1. rhombohedral Li2Mn13Ge5 (space group R3m): DFT-PBE heat of formation -0.09 eV per atom
2. monoclinic MnB2O4 (space group C2/c): r2SCAN+U maximum on-site magnetic moment 4.25 μ_B, saturation magnetic polarisation J_s 0.00 T